* PbMg₃Se₂Te₂ (Pm, monoclinic), fixed PbCd₃Se₂Te₂ cell: HSE06@PBE calculated energy band gap 1.96 eV
* Al₆PAs₃Sb₂ (P3m1, trigonal), P = 2 GPa: PBE hole effective mass m_h* harmonically averaged over directions 0.272 m0